Computed values

| Compound | Space group | Method | Result |
|---|---|---|---|
| TiFeBiPbO6 | Imm2, orthorhombic | r²SCAN+U | n(Pb 6s) per atom summed over filled states 1.9; centre of gravity of the occupied Pb 6s states with respect to the top of the valence band -5.71 eV; n(Pb 6p) per atom summed over filled states 0.9; centre of gravity of the occupied Pb 6p states with respect to the top of the valence band -3.45 eV; n(Bi 6s) per atom summed over filled states 1.7; centre of gravity of the occupied Bi 6s states with respect to the top of the valence band -8.88 eV |
| Sn2Au6Sr3Si | P-3m1, trigonal | r²SCAN | n(Si 3p) per atom summed over filled states 3.5; centre of gravity of the occupied Si 3p states with respect to the Fermi energy -4.18 eV |
| TlScC2O6 | C2/c, monoclinic | r²SCAN | n(Tl 6s) per atom summed over filled states 1.9; centre of gravity of the occupied Tl 6s states with respect to the top of the valence band -2.13 eV; n(Tl 6p) per atom summed over filled states 0.5; centre of gravity of the occupied Tl 6p states with respect to the top of the valence band -3.35 eV; n(Sc 3d) per atom summed over filled states 1.1; centre of gravity of the occupied Sc 3d states with respect to the top of the valence band -3.98 eV |
| In2Au2AgMgY3 | Amm2, orthorhombic | r²SCAN | n(In 5s) per atom summed over filled states 1.3; centre of gravity of the occupied In 5s states with respect to the Fermi energy -5.86 eV; n(In 5p) per atom summed over filled states 2.6; centre of gravity of the occupied In 5p states with respect to the Fermi energy -2.46 eV |